First-principles data

CdZn7O8 [Amm2], Al substituting for Zn (site 1 of 4), 1 in 14; r2SCAN meta-GGA; lattice parameter a 6.574 angstrom; b-axis length 7.760 angstrom; unit-cell parameter c 8.028 angstrom; ⟨d_NN⟩ (dopant site, 4-fold coordination) 1.791 angstrom; relative change in volume per atom -0.283 %
AgGaTe₂ (silver gallium ditelluride) [P2₁/c], (100) surface, 7.6 Å film; DFT (PBEsol); electron affinity χ 3.74 eV